Computed values

## V2AlC MAX phase [P63/mmc], +2% biaxial strain in the (0001) plane
SCAN results
theoretical band gap: 0.00 eV
observed: unstrained V2AlC (MAX phase, P63/mmc): band gap 0 eV (a metal, no gap)

## TiWO5 [Pmn21]
HSE06 results
theoretical band gap: 2.45 eV